Simulation summary

Co3Mo on amorphous SiO2; r2SCAN (remark: a learned potential made the glass); effective work function: 4.151 eV; vacuum WF of the gate electrode with the dielectric removed: 4.316 eV; unrelaxed work of adhesion: 1.060 J m-2
AlBe on a-SiO₂; r2SCAN (remark: a learned potential made the glass); effective work function: 3.857 eV; vacuum WF of the gate electrode with the dielectric removed: 4.143 eV; unrelaxed work of adhesion: 1.153 J m-2
crystalline W₃TiN₄ on a-ZrO₂, with 7 O/nm² at the interface; r2SCAN (remark: a learned potential made the glass; this method failed its lab check); effective work function: 4.926 eV
crystalline Zr3Tl on amorphous ZrO2; r2SCAN (remark: a learned potential made the glass; this method failed its lab check); effective work function: 3.537 eV
crystalline NbRh on a-HfO₂, with 7 O/nm² at the interface; r2SCAN (remark: a learned potential made the glass; this method failed its lab check); effective work function: 4.488 eV
Ga₃Hf on a-HfSiO₄; r2SCAN (remark: a learned potential made the glass; this method failed a lab check: effective work function on HfO₂); effective work function: 4.130 eV
crystalline IrW on a-HfSiO₄, with 2 O/nm² at the interface; r2SCAN (remark: a learned potential made the glass; this method failed its lab check); effective work function: 4.884 eV
crystalline CrTi on amorphous ZrO2; r2SCAN (remark: a learned potential made the glass; this method failed its lab check); effective work function: 3.607 eV
Ir on a-HfO₂; r2SCAN (remark: a learned potential made the glass; this method failed a lab check: effective work function on HfO₂); effective work function: 4.733 eV
Sr₃Cd on a-Al₂O₃; r2SCAN (remark: a learned potential made the glass; this method failed a lab check: effective work function on HfO₂); effective work function: 3.213 eV
crystalline NiPd on a-HfSiO₄, with 7 O/nm² at the interface; r2SCAN (remark: a learned potential made the glass; this method failed its lab check); effective work function: 5.994 eV
crystalline Tc on a-Al₂O₃, with 7 O/nm² at the interface; r2SCAN (remark: a learned potential made the glass; this method failed its lab check); effective work function: 5.602 eV